tetragonal rutile SnO2, Ta_Sn–Va_Sn center, charge -2, spin 1/2, about C1 symmetry, nucleus: Sn with 6 O at 1.93 to 2.12 Å, 2.1 Å from the atom with the most spin by DD-PBE0 on HSE06 geometries (remark: the isotropic part lacks core polarization) → isotropic ¹¹⁹Sn hyperfine coupling constant A_iso 152 MHz, A_dip(¹¹⁹Sn) (A∥ = A_iso + 2A_dip) 6.05 MHz